Calculated properties

1. Ru4Rh2NiAl7 in C2/m, at 3 GPa: HISS calculated band gap 0.00 eV
2. W2SO5 in P4mm: WC calculated band gap 0.33 eV
3. Ga3AlPAs3 in P3m1, biaxial ε∥ = -1%, (10-10) plane: B3PW91 calculated band gap 1.98 eV
4. disilicon dinitride oxide (Si2N2O) in Cmc2_1, shear strain of +1.2% between the [100] and [010] directions: r²SCAN calculated band gap 5.63 eV